Crystal  Space group  Case  Theory  Remark  Substitution energy [eV]
GeSb2STe3  R3m  Au_Ge defect, 1-in-4 replacement  rVV10  -  0.73
Pd2Te2SeS  Pm  I_Se defect, 1-in-4 replacement  DFT-PBE  -  0.48
Hf4Se7Te  Pm  P_Se defect (site 4 of 7), 1-in-14 replacement  MACE-MPA-0+D3(BJ) (machine-learned potential)  -  1.70
wurtzite aluminum monophosphide  -  Se_P defect, 1-in-18 replacement  PET-OMat-S (machine-learned potential)  -  0.03
argutite (germanium(IV) oxide)  -  Bi_Ge defect, 1-in-8 replacement  SevenNet-0 (machine-learned potential)  -  3.56
Sb2STe2  R3m  Br substituting for Te (6-fold site), 1 in 14  PBE+D3(BJ)  doubtful  -0.46
NbReSi  P31m  Sb_Si defect (6-fold site), 1-in-9 replacement  DFT-PBE  -  2.84
BaCaF4  R-3m  Na substituting for Ba, 1 in 4  PET-OMat-S (machine-learned potential)  -  5.99
FePt2Co  P4/mmm  Mn substituting for Fe, 1 in 8  DFT-PBEsol  -  -0.13
Ga5AlN6  P3m1  Pb substituting for Ga (site 5 of 5), 1 in 20  DFT-PBE  -  4.45
HfSiC2  R3m  Ga substituting for Si, 1 in 7  revTPSS  doubtful: it includes the strain energy of another functional's geometry  1.59
LaYAl2O6  R32  Cd_Al defect, 1-in-8 replacement  DFT-PBEsol  -  8.23
GeSi2C2Sn  P3m1  Al_Si defect (site 2 of 4), 1-in-12 replacement  PET-OMat-S (machine-learned potential)  -  0.06
rhombohedral indium(II) selenide  -  Si_In defect (site 1 of 2), 1-in-14 replacement  r2SCAN+rVV10  -  2.09
D03-ordered triiron aluminide  -  In_Al defect, 1-in-8 replacement  MACE-MPA-0 (machine-learned potential)  -  1.62
LiZnN  F-43m  Mg substituting for Li, 1 in 16  PBE+D3(BJ)  doubtful: it includes the strain energy of another functional's geometry  1.29
Pt4GeSi3  Pm  Co_Pt defect (site 3 of 4), 1-in-16 replacement  r2SCAN+rVV10  doubtful: it includes the strain energy of another functional's geometry  0.37
K2As2SnS6  P-3  Mg_As defect, 1-in-6 replacement  optB88-vdW  -  -0.57
SnSiGe2  Pm  Ga substituting for Si (site 1 of 3), 1 in 6  DFT (LDA)  doubtful  -0.04
La3Si2  P4/mbm  Bi_Si defect, 1-in-12 replacement  DFT (LDA)  doubtful: it includes the strain energy of another functional's geometry  -0.37
Pd6GeSi2  P31m  Li_Pd defect (11-fold site), 1-in-18 replacement  DFT-PBE  doubtful: it includes the strain energy of another functional's geometry  -0.26
1T-palladium ditelluride  -  Br_Te defect, +0.8% biaxial strain in the (0001) plane, 1/18 doping  DFT-PBEsol  -  0.08
zinc-blende CdTe  F-43m  Ag substituting for Cd, 1 in 16  DFT-PBE  doubtful: it includes the strain energy of another functional's geometry  1.38
Ba2ZrSnO6  P4/mmm  Nb_Zr defect, 1-in-4 replacement  vdW-DF-cx  doubtful: it includes the strain energy of another functional's geometry  2.22